First-principles data

in-plane Mn diffusion at the Cu(111)/TiN(111) coincidence interface (Ti-terminated TiN), surface cell ratio 4:3, misorientation 30°, ε1 = -2.4% and ε2 = -2.4% in TiN by r2SCAN (remark: this method missed its lab check; an idealized interface; may depend on the cell's width) -> energy barrier for Mn interstitial or interstitialcy migration along [1̄01] 0.81 eV, energy barrier for Mn interstitial or interstitialcy migration along [12̄1] 0.81 eV
Mn diffusion along the Σ9 (221)[1-10] symmetric tilt grain boundary in fcc Cu by RPBE (remark: the same calculation in r2SCAN missed its lab check; may depend on the cell's width) -> energy barrier for Mn interstitial or interstitialcy migration along [11̄0] 0.43 eV, energy barrier for Mn interstitial or interstitialcy migration along [114̄] 0.74 eV